r2SCAN run on SbAs2Se6 in C2/c, (110) surface, 15.8 Å film finished: theoretical band gap = 0.00 eV
vdW-DF2 run on Y3Bi2S in No. 164, (11-20)-oriented surface, 8.4 Å film (remark: doubtful) finished: work function = 3.56 eV
r2SCAN run on Ti3VSi2Ge2 in No. 47, neutral point defect v_Ge, 32-atom cell finished: mean outward shift of the defect site's first shell of neighbours = -0.056 Å, largest shift of a host atom = 0.168 Å
r²SCAN+rVV10 run on VSnS2Se2 in No. 164 finished: density of states within about 0.4 eV of the Fermi level = 0.316 states/eV per atom, spin polarisation near the Fermi level = 82.27 %, largest spin moment on one atom = 1.372 μB
r²SCAN+rVV10+SOC run on CaAuAs in No. 187, (11-20)-oriented surface, 6.5 Å film (remark: doubtful: it includes the strain energy of another functional's geometry) finished: surface energy = 1.01 J/m2
MACE-MPA-0 (machine-learned potential) run on NdIrP in No. 109, (1 1 0)-oriented surface, 4.3 Å film finished: surface energy = 1.24 J/m2
rev-vdW-DF2 run on Mg2ZnN2 in No. 12, (1 0 0)-oriented surface, 18.5 Å film finished: ionization potential = 4.54 eV
BEEF-vdW run on Ti5Ni3 in P4/mmm, Mn substituting for Ti (14-fold site), 1 in 20 finished: density of states within about 0.4 eV of the Fermi level = 1.106 states/eV per atom
r2SCAN run on Ag2HfCl6, point defect Zn_Ag in a sheet, 1 in 8 finished: substitution energy = 0.49 eV
PET-OMat-S (machine-learned potential) run on L12 FePt3, point defect Sc_Fe, 1 in 8 (remark: not the ground state) finished: substitution energy = -3.06 eV
HSE06 run on Y3Cu4Si2 in C2/m finished: theoretical band gap = 0.00 eV
HSE06 run on BaYSe2F in No. 123, point defect La_Y, 1 in 8 finished: theoretical widest gap near the Fermi level = 2.346 eV, theoretical gap between filled and empty levels = 2.346 eV
HSE06 run on HfAsO4F in C2/m, neutral F vacancy, 28-atom cell, from the pure elements finished: formation energy = 5.08 eV
PBEsol run on LaRuAsO in No. 129, (1 0 0)-oriented surface, 4.1 Å film finished: electron affinity = 4.10 eV
PBEsol run on TiNbCSn in P-6m2, neutral Sn vacancy (next to 6 Nb and 6 Sn), 32-atom cell, from the pure elements (remark: doubtful) finished: formation energy = 1.47 eV
r2SCAN run on BaPdSeS in No. 11 (remark: doubtful) finished: hole mass (harmonic mean over directions) = 1.552 m_e
r²SCAN+rVV10 run on TaSnS4 in No. 11, 2D form, 1 layer (remark: doubtful) finished: density of states within about 0.2 eV of the Fermi level = 0.217 states/eV per atom
HSE06 run on CaPt2Ga2 in No. 129, (1 0 0)-oriented surface, 8.2 Å film finished: theoretical band gap = 0.00 eV
HSE06 run on HfSn2GeO8 in No. 115, neutral point defect V_O (next to 1 Hf and 2 Sn), 24-atom cell finished: theoretical widest gap near the Fermi level = 2.979 eV, theoretical gap between filled and empty levels = 2.979 eV
SCAN+rVV10 run on IrSbS in No. 29, (0 1 0)-oriented surface, 18.1 Å film (remark: doubtful: it includes the strain energy of another functional's geometry) finished: surface energy = 1.89 J/m2
WC run on PtZn7 in No. 225, point defect Au_Pt, 1 in 4 finished: density of states within about 0.4 eV of the Fermi level = 0.283 states/eV per atom
r2SCAN run on SrAuCuGe2 in No. 119, (1 0 0)-oriented surface, 6.5 Å film finished: surface energy = 0.96 J/m2
HSE06 run on Y2Ir4NiGa3 in No. 21, point defect Zn_Ga (4-fold site), 1 in 9 finished: density of states within about 0.4 eV of the Fermi level = 0.428 states/eV per atom
HSE12s run on CoPtCuAl5 in No. 99, (1 1 0)-oriented surface, 4.0 Å film (remark: doubtful: it includes the strain energy of another functional's geometry) finished: surface energy = 1.28 J/m2